DFT results

cubic BAs, iron-on-boron substitution (Fe_{B}), energetically preferred configuration in each charge state by HSE (remark: the spin is unsure; not checked against measurements) -> CTL (0/-1) referenced to the valence band edge, cell volume changed hydrostatically by -1.5% 0.537 eV, CTL (0/-1) referenced to the valence band edge, cell volume changed hydrostatically by +1.5% 0.546 eV, thermodynamic transition level 0/-1 above the valence band edge for -2% biaxial strain on (001), in the most stable defect orientation 0.382 eV, thermodynamic transition level 0/-1 above the valence band edge for +2% biaxial strain on (001), in the most stable defect orientation 0.330 eV, Fermi level above EV at which the stable charge state changes between 0 and -1, for the lowest-energy defect orientation at -1% strain under uniaxial stress along [110] 0.460 eV, Fermi level above EV at which the stable charge state changes between 0 and -1, for the lowest-energy defect orientation at +1% strain under uniaxial stress along [110] 0.492 eV